First-principles data

Formula	Symmetry	Method	K_0 [GPa]
RbIrPoO6	P312	DFT (PBEsol)	44